formula  symmetry  case  theory  remark  result  experiment
Th3P4-type Zr3N4  -  -  r²SCAN+D3(BJ)-ATM  -  theoretical widest gap near the Fermi level 1.003 eV; theoretical gap between filled and empty levels 1.003 eV  band gap 1.6 eV (cubic Th3P4 type, direct; spectroscopy combined with theory, soft X-ray spectroscopy)
SnTiNb2S8  Cm, monoclinic  two-dimensional structure, 1L nanosheet  HSE06+D3(BJ)  -  density of states within about 0.2 eV of the Fermi level 0.258 states/eV per atom  -
Cd2Hg3Se2S3  Cm, monoclinic  -  PBEsol  -  lattice constant a 7.302 Å; lattice constant b 4.225 Å; lattice constant c 17.41 Å; density 6.748 g/cm³; mean distance to the nearest neighbour 2.557 Å; mean distance from S to its 4 nearest neighbours 2.554 Å  -
BaMg3  P63/mmc  (0001) surface, 8.0 Å film  LDA  -  density of states within about 0.2 eV of the Fermi level 0.954 states/eV per atom  -
HfZrMo2O10  P-1, triclinic  -  HSE06  doubtful: it relaxed to a cell whose proportions differ from the given one's by over 8%  formation energy -2.58 eV/atom  -
TiRuGe  Pnma, orthorhombic  silicon dopant on a germanium site, site fraction 1/8  r2SCAN  -  substitution energy -0.74 eV  -
LaYInGa  P4mm, tetragonal  -  HSE06  -  theoretical band gap 0.00 eV  -
RuNbO4  R-3m, rhombohedral  neutral niobium monovacancy, 24-site supercell, all Δμ = 0 relative to the elemental phases  PBEsol  -  formation energy 3.51 eV  -
AgHg2GaSeS3  Cm  -  PET-OMat-S (machine-learned potential)  -  formation energy -0.32 eV/atom  -
Hf7TiCo4Au4  Cm, monoclinic  -  PBEsol  -  density of states within about 0.4 eV of the Fermi level 0.659 states/eV per atom; energy of mixing from Hf2CoAu and Ti2CoAu in the P21/m structure 7.248 meV/atom  -
Ba2SbSnP(010) surface  P2_1/m, monoclinic  slab thickness = 6.9 Å  HSE06  -  ionization energy 3.70 eV  -
CaMgPd(100) surface  Pnma, orthorhombic  slab thickness = 14.5 Å  PBEsol  -  density of states within about 0.2 eV of the Fermi level 0.409 states/eV per atom  -
Mg2Ru2Sn  -  (100) surface slab, ca. 10 Å thick, in the ordered crystal's own setting  LDA  -  work function 4.10 eV  -
Pd3Tl2Se2  R-3m  neutral Tl vacancy (8-fold site), 28-atom cell, from the pure elements  HSE06  doubtful: it includes the strain energy of another functional's geometry  formation energy 1.44 eV  -
TiAu  -  (100) surface slab, ≈14-Å-thick layer  HSE12s  -  net magnetic moment 0.72 μB/atom  -
YPtAl(010) surface  Pnma, orthorhombic  slab thickness = 4.4 Å  PBEsol  -  density of states within about 0.2 eV of the Fermi level 0.795 states/eV per atom  -